formula	symmetry	functional	remark	energy of mixing from Pb3O4 and Sn3O4 in the Pbam structure [meV/atom]
Sn3Pb3O8	#6	HSE06	doubtful: it includes the strain energy of another functional's geometry	177.6